DFT results

KCl3 in Pbca
functional: r²SCAN+rVV10
calculated least direct gap: 2.91 eV

VPbO3Br in Pca21, #29
functional: r²SCAN+rVV10
density: 6.52 g/cm³
energy above competing phases: 24 meV/atom
cohesive energy: 5.01 eV/atom

SnY2I2 in R-3m, #166
functional: optB86b-vdW
formation energy: -1.17 eV/atom

KBa2PdH5 in I4/mcm
functional: DFT (r2SCAN)
volume: 18.7 Å³/atom

ordered Na0.25Li0.75Cl in Pm-3m, #221
functional: DFT (r2SCAN)
net magnetic moment: 0.00 μB/atom

TiGeSb in P4/nmm, #129
functional: DFT (r2SCAN)
formation energy: -0.45 eV/atom

Cu2Tl2SiS4 in Ibam, #72
functional: r²SCAN+rVV10
net magnetic moment: 0.00 μB/atom

TaOI2 in C2/m, #12
functional: r²SCAN+rVV10
density: 6.97 g/cm³
energy above competing phases: -17 meV/atom
cohesive energy: 5.00 eV/atom

Si: the Si(001) surface with 1 N, 1 O and 1 Si added, structure 10b2c8
functional: PBEsol
energy from the start: 0.22 eV

Sc2KF7 in C2/m, #12
functional: GW (G0W0@r²SCAN)
calculated band gap: 11.02 eV

WKRbO4 in C2/m, #12
functional: DFT (r2SCAN)
formation energy: -2.37 eV/atom

CsCl-type LiAu in Pm-3m, (110) surface
functional: DFT (r2SCAN)
surface energy: 0.72 J/m2